Simulation summary

Cl at a vacancy trap on the Ta sublattice of tantalum mononitride in P-6m2 (Cl coordinated by 6 N and 7 Ta) was studied in r2SCAN+rVV10 on rescaled r2SCAN geometries (remark: not checked against measurements; the small cell strains the interstitial, raising its energy), where its vacancy trapping energy of interstitial chlorine neglecting zero-point energy (positive when trapping is favorable) equals 5.91 eV and its energy released when the vacancy captures an interstitial Cl atom (positive if exothermic, with r²SCAN zero-point correction) equals 5.94 eV. Zirconium-site lanthanum in HZO in Pc (spin state with total moment 3 μB for defect charge +2 and 2 μB for defect charge +1) was studied in DD-r2SCAN (remark: the same atoms are lower as another defect; the spin is unsure), where its mass-weighted lattice relaxation ΔQ between the +2 and +1 charge states equals 3.46 amu^½ Å and its ΔR_max between charge states +2 and +1 equals 0.17 Å. Within PBEsol ΔSCF on r2SCAN+rVV10 geometries, a Cl atom (in Cl5W; bonded to W, and to Si of the surface; one of 2 alike) of reacted WCl6 (split into Cl5W (on Co and Si) and Cl (on Si)) on bare CoSi2(111), ending in a Si-Co-Si trilayer (coverage 0.91 per nm²) (remark: not checked against measurements; other products may be lower) is found to have a BE(Cl 2p3/2) + Φ(adsorbate-free surface) − BE(Cl 2p3/2, Cl bonded to W in WCl₆ gas) of -1.47 eV. Within DFT (PBEsol), the band of the bend of GeH bonded to three Si (2 modes per cell) at the reacting site before the step Cl* + H* → HCl(g) (at an adatom and the nearest rest atom (Si-Cl and Ge-H)) on otherwise clean Si(111)-2×2 with adatoms (cell area 1.5 nm²) (remark: not checked against measurements; rough, from few k-points) is found to have a sum of the two in-plane components of the infrared intensity per cell of 570 km/mol. the dissociation of adsorbed SiH₂Cl₂ into adsorbed SiH₂Cl and adsorbed Cl on the Si-terminated (110) surface of Mo₃Si precovered with 8.9 Cl per nm² (surface cell area 1.35 nm²) was studied in harmonic transition-state theory on r2SCAN+rVV10//rev-vdW-DF2 (remark: the same calculation in rev-vdW-DF2 missed its lab check on clean surfaces' barriers; the layer rearranges into a higher form than its reference, and a lower one may exist; DFT didn't follow the whole path), where its log10 of the backward rate constant in site⁻¹ s⁻¹ at 300 °C and unit coverages equals 3.2 and its decadic logarithm of the reactive sticking coefficient at 300 °C in the absence of blocking by the layer equals -29.7. gaseous InS (name: indium monosulfide) was studied in G0W0@ωB97X-D3(BJ)//ωB97X-D3(BJ) (remark: not checked against measurements), where its binding energy of occupied level 1, counted from the highest, with levels of like energy grouped equals 8.8 eV, its binding energy of occupied level 2, counted from the highest, with levels of like energy grouped equals 9.1 eV, its binding energy of occupied level 3, counted from the highest, with levels of like energy grouped equals 9.3 eV, its binding energy of occupied level 4, counted from the highest, with levels of like energy grouped equals 11.7 eV, its binding energy of occupied level 5, counted from the highest, with levels of like energy grouped equals 12.8 eV and its binding energy of occupied level 6, counted from the highest, with levels of like energy grouped equals 19.3 eV. Within DFT (r2SCAN), the gallium-germanium pair (Ga_Al–Ge_Al) in aluminum nitride (in the q = -1 charge state) is found to have a Q_N (Bader, single atom at r = 1.2 Å from the defect centre) of -2.00 e, a N Bader charge (mean of 3 atoms, 2.5 Å from defect centre) of -2.21 e, an Al Bader charge (mean of 2 atoms, 2.7 Å from defect centre) of 2.41 e, a Q_N (Bader, single atom at r = 3.2 Å from the defect centre) of -2.39 e, a N Bader charge (mean of 2 atoms, 3.4 Å from defect centre) of -2.21 e and a Q_Al (Bader, single atom at r = 3.4 Å from the defect centre) of 2.41 e. SiH3 adsorbed on Rh(211) precovered with 1.7 acac per nm² (1.78 nm² cell, acac: acetylacetonate) was studied in optB88-vdW//rev-vdW-DF2 (remark: the same calculation in rev-vdW-DF2 missed its lab check on clean surfaces; an adsorbed state may be short-lived; a bond is so stretched that an adsorbate may be little more than its pieces; the clean surface was searched harder than the layer; the clean surface's cell may differ in width), where its change in adsorption energy relative to the clean surface (positive = weaker binding) equals 0.31 eV. Within DD-PBE0 on HSE06 geometries, the carbon-gallium pair (C_O–Ga_In) in bixbyite indium sesquioxide (charge +3, spin 1/2, on the In site with 6 O at a mean 2.19 Å, about C1 symmetry, nucleus: In with 5 O at 2.08 to 2.29 Å, 6.24 Å from the atom with the most spin) (remark: probably depends on the cell's size; the isotropic part lacks core polarization) is found to have an isotropic part of the ¹¹⁵In hyperfine interaction of 250 MHz and an anisotropic ¹¹⁵In hyperfine interaction constant b (A∥ = a + 2b) of 1.73 MHz. Within optB88-vdW//rev-vdW-DF2, (CH₃)₂NNH₂* → N(CH₃)₂* + NH₂* on NH-precovered Ir(111) (7.8 NH/nm²) (surface cell area 1.03 nm²) (remark: the same calculation in rev-vdW-DF2 missed its lab check on clean surfaces' barriers; the layer has a lower arrangement that the search missed; it binds differently on the clean surface) is found to have a TS energy shift, covered minus clean surface, gas-referenced of 1.59 eV. Within PBEsol ΔSCF on r2SCAN+rVV10 geometries, a surface O atom (bonded to H and Zr, and to Hf of the adsorbate; 0.2 Å above the adsorbate-free surface's top heavy atom) beside intact adsorbed Hf(NMe2)4 on hydroxylated m-ZrO₂(-111) at a bridging OH coverage of 4.5 nm⁻² (θ = 0.75 nm⁻²) (remark: its lab check passed, but had no case like this; a bond of the surface opens) is found to have a binding energy E_b of the oxygen 1s level with respect to the vacuum level of the surface without adsorbates (calibrated to one measured line) of 536.36 eV and an O 1s binding energy shift relative to the substrate peak of 1.53 eV. an O vacancy with added F near the interface of Al2O3 on As-terminated In0.5Ga0.5As(001) (5.2 Å into the amorphous Al2O3 from interface 1, the upper As-terminated (001) face of In0.5Ga0.5As against Al2O3) was studied in hybrid DFT (HSE06) (remark: one site in one model; not checked against measurements), where its binding energy of F relative to a free F atom (positive if bound), charge state +1 before and after binding equals 6.78 eV. Within rev-vdW-DF2 with HSE06 band edges, H on Te's site in BiSbTe3 in P2/m (an ordered alloy, on the 2n site with 1 Sb + 2 Bi neighbours at a mean 3.04 Å, with the pure elements as reservoirs) (remark: an unsure finite-size correction; a lower state may be missing; not checked against measurements) is found to have a formation energy ΔE_f with the Fermi level at the center of the bandgap of 1.68 eV and a lowest-formation-energy charge state at midgap of 1 e. Within DFT (r2SCAN), an In atom (neighbours O at 2.12, 2.12, 2.20, 2.23, 2.27 and 2.30 Å; nearest metal Zn at 2.83 Å) in amorphous In-Ga-Zn oxide (In:Ga:Zn = 5:1:6) (defect-free, quenched sample 5) (remark: not checked against measurements; a learned potential made the glass) is found to have an initial-state chemical shift of the In 1s binding energy from its mean in the defect-free film of -0.13 eV. Within hybrid DFT (HSE06), a Ga atom (bonded to 4 N at 1.91 to 1.94 Å; 1.9 Å from the defect's centre; 1.5 Å into the Al0.25Ga0.75N from the interface at the N face (000-1) of Al0.25Ga0.75N) at an N dangling bond (backed by three Ga) (charge 0; spin moment 1 μB; 1.0 Å into the Al0.25Ga0.75N from the interface at the N face (000-1) of Al0.25Ga0.75N) in a stack of slab of Al₀.₂₅Ga₀.₇₅N with Si₃N₄-covered polar faces (remark: one small model of the interface) is found to have an IAO partial charge on Ga in the ground state of 0.90 e. Gallium-site molybdenum in gallium(III) nitride (charge +2, spin 1/2, about Cs symmetry, nucleus: N with 1 Mo at 1.91 Å and 3 Ga at 2.01 to 2.05 Å, 1.91 Å from the atom with the most spin, mean of 2 alike) was studied in PBEsol on HSE06 geometries, where its ¹⁴N isotropic hyperfine coupling constant equals -2.17 MHz, its axial part b of the ¹⁴N hyperfine interaction (A∥ = a_iso + 2b) equals 1.90 MHz, its ¹⁴N nuclear quadrupole coupling constant equals 0.71 MHz and its spin density integrated over the atom's Voronoi cell equals 0.038 electrons.